First-principles data

We ran r2SCAN+U on Bi₃FeO₇ (space group P2₁, no. 4) (evaluated at temperature T = 600 K) and found that its κ_L along a is 1.2 W m-1 K-1, its b-axis lattice thermal conductivity is 1.4 W m-1 K-1 and its phonon thermal conductivity parallel to c is 1.1 W m-1 K-1.
When holes in C (space group Fd3̄m, no. 227) is calculated with PBEsol on HSE06 bands + spin-orbit coupling, the m*_DOS (all valleys, 300 K) is 1.2 m_0, the effective density of states (300 K) is 3.1 ×10¹⁹ per cm³, the calculated Seebeck coefficient S at 300 K and 1 × 10¹⁸ cm⁻³ is 480 μV K⁻¹, the modelled peak thermoelectric power factor at 300 K is 420 μW/(cm K²), the optical permittivity ε_opt is 5.30 and the static dielectric constant is 5.3.
When KSmF₄ (space group Pnma, no. 62) is calculated with r2SCAN, the F rms displacement from equilibrium along a, ⟨u_a²⟩^(1/2), at 298 K is 0.101 angstrom, the square root of the b-axis mean-square displacement of F at 298 K is 0.097 angstrom and the root mean square atomic displacement (F, ∥ c, 298 K) is 0.101 angstrom.
When holes in CaAlSiN₃ (space group P2₁, no. 4) is calculated with r2SCAN + spin-orbit coupling, the thermoelectric power at 300 K and a carrier density of 1e+18 cm⁻³ is 642 μV K⁻¹, the thermoelectric power at 300 K and a carrier density of 1e+19 cm⁻³ is 444 μV K⁻¹, the thermoelectric power at 300 K and a carrier density of 1e+20 cm⁻³ is 250 μV K⁻¹ and the thermoelectric power at 300 K and a carrier density of 1e+21 cm⁻³ is 85 μV K⁻¹.
When koechlinite (Bi₂MoO₆) is calculated with r2SCAN, the dominant Raman mode frequency is 810 cm^-1, the percentage of the total Raman spectral area in the strongest line is 14, the differential Raman cross section per unit volume of the strongest line is 620 ×10⁻⁹ per cm per sr, the sum of the scattering efficiencies of all Raman lines is 4500 ×10⁻⁹ per cm per sr and the mean ε_∞ is 5.82.
We ran r2SCAN on Gd₄GeO₈ (space group Pnma, no. 62) and found that its O rms displacement from equilibrium along a, ⟨u_a²⟩^(1/2), at 298 K is 0.101 angstrom, its square root of the b-axis mean-square displacement of O at 298 K is 0.085 angstrom and its root mean square atomic displacement (O, ∥ c, 298 K) is 0.086 angstrom.
When double perovskite Ba₂MnMoO₆ (evaluated at temperature T = 600 K) is calculated with r2SCAN+U, the upper cut-off frequency enclosing 50% of the integrated spectral thermal conductivity κ(ω) for 100 nm grains is 81 cm^-1 and the upper cut-off frequency enclosing 90% of the integrated spectral thermal conductivity κ(ω) for 100 nm grains is 250 cm^-1.
When olivine-type NiPO₄ is calculated with r2SCAN+U, the Ni RMS displacement per axis at 0 K is 0.038 angstrom, the P RMS displacement per axis at 0 K is 0.040 angstrom and the O RMS displacement per axis at 0 K is 0.056 angstrom.
We ran r2SCAN+rVV10 and r2SCAN on MgGa2TeSe3 (space group P1) (remark: signs depend on the cell's orientation) and found that its d11 is -1.6 pC/N, its d12 is 0.8 pC/N, its d13 is 0.2 pC/N, its d14 is 3.2 pC/N, its d15 is 0.2 pC/N and its d16 is -0.1 pC/N.
We ran r2SCAN on KCdZn₂(BO₃)₂F (space group P3̄1c, no. 163) and found that its F_vib including zero-point energy at 50 K is 80 meV/atom, its F_vib including zero-point energy at 100 K is 78 meV/atom, its F_vib including zero-point energy at 200 K is 66 meV/atom, its F_vib including zero-point energy at 298 K is 47 meV/atom, its F_vib including zero-point energy at 600 K is -44 meV/atom and its F_vib including zero-point energy at 1000 K is -217 meV/atom.
We ran r2SCAN + spin-orbit coupling on electrons in BiCuMo2O8 (space group P1) (remark: The undoped crystal's own electrons and holes change the coefficient by 10 μV/K or more up to 10¹⁸ per cm³ at 600 K and up to 10¹⁹ at 900 K, and the second set's often at heavier doping and lower temperature too. Those values hang on the gap, and on giving electrons and holes the same relaxation time. r2SCAN usually makes a gap too narrow. HSE06 gives these bands a gap of 1.65 eV) and found that its thermoelectric power at 900 K and a carrier density of 1e+18 cm⁻³ is -382 μV K⁻¹, its thermoelectric power at 900 K and a carrier density of 1e+19 cm⁻³ is -501 μV K⁻¹, its thermoelectric power at 900 K and a carrier density of 1e+20 cm⁻³ is -393 μV K⁻¹ and its thermoelectric power at 900 K and a carrier density of 1e+21 cm⁻³ is -198 μV K⁻¹.
We ran r2SCAN on Ba₂Mg₂CuP₃ (space group P6₃/mmc, no. 194) and found that its root mean square atomic displacement (P, ∥ c, 298 K) is 0.090 angstrom and its r.m.s. amplitude of thermal vibration of P transverse to the c-axis at T = 298 K is 0.085 angstrom.